Task: estimate the HSE06 result for Zn2PdAg3Mg2 (Fmmm) (remark: doubtful: the cell and its end members may not have kept one structure).
Answer: energy of mixing from MgAg2Zn and MgPd2Zn in the P4/mmm structure 18.84 meV/atom

Q: What does LDA (VWN) give for Zn2Pd3AgMg2 (Fmmm) (remark: doubtful: it includes the strain energy of another functional's geometry)?
A: The energy of mixing from MgAg2Zn and MgPd2Zn in the P4/mmm structure is 17.75 meV/atom.